1. sapphire (Al₂O₃), carbon–carbon defect pair (C(O)–C(Al)), charge -3: r²SCAN atoms-in-molecules (AIM) charge of one aluminum atom 2.8 Å from the defect's center 2.50 e, O Bader charge (mean of 2 atoms, 2.9 Å from defect centre) -1.67 e, atoms-in-molecules (AIM) charge of one aluminum atom 3.0 Å from the defect's center 2.51 e, atoms-in-molecules (AIM) charge of one oxygen atom 3.2 Å from the defect's center -1.64 e, atoms-in-molecules (AIM) charge of one aluminum atom 3.3 Å from the defect's center 2.51 e, atoms-in-molecules (AIM) charge of one oxygen atom 3.4 Å from the defect's center -1.67 e
2. wurtzite AlN in P63mc, Zn on Al's site next to interstitial H, charge 0: r²SCAN Al Bader charge (mean of 3 atoms, 3.4 Å from defect centre) 2.41 e